r2SCAN+rVV10 predicts that C₁₆H₆CuN₈ (space group P1̄) has a plasma frequency of 0.51 eV, a rms Fermi velocity of 1.21 ×10⁵ m/s, a resistivity times mean free path of 254 ×10⁻¹⁶ Ω m², a lowest plasma frequency of 0.04 eV, a highest plasma frequency of 0.67 eV and a resistivity times mean free path along best axis of 148 ×10⁻¹⁶ Ω m².
r2SCAN+rVV10 shifted to the HSE06 gap gives Cu₂Ba₂Se₂S (space group C2/m) a computed onset above band gap of 0.18 eV, an onset of direct absorption at 10 per μm of 2.80 eV, a direct absorption at 589 nm of 0.33 per μm and an efficiency of an ideal solar cell 0.5 μm thick by direct absorption of 18.0 %.